Simulation summary

crystal  symmetry  case  method  atomic volume [Å³/atom]
Pd₂CoSi₆  No. 71  -  MACE-MPA-0 (machine-learned potential)  15
LiCs₂AsI₆  No. 123  +1% biaxial strain parallel to (001)  PET-MAD-S 1.6 (machine-learned potential)  41